* clean Ge(100)-p(2×2) (buckled dimers) + 6.3 HCl/nm², recoil ejection of GeHCl2 from the surface, kick along the outward normal to the group GeHCl2 as a whole, which has 1 Ge-Ge bond to the surface and whose Ge lies 1.80 Å below the highest atom, 1.28 nm² cell at 0 K: r2SCAN+rVV10 on r2SCAN geometries (remark: the same calculation in r2SCAN missed its lab check on differences between elements' cohesive energies) frozen-atom removal energy (to take neutral GeHCl2 far away with every atom frozen) 2.63 eV
* Ti(N(CH3)2)2Cl2 adsorbed on Al-terminated γ-TiAl(110) precovered with 3.7 CH3CH(CH2)CH3 per nm², 1.37 nm² cell: RPBE//rev-vdW-DF2 (remark: may include a further rebuilding of the surface; a rough estimate, and no saddle; the path's top lies elsewhere) energy to press the molecule through the layer, relative to the gas 5.23 eV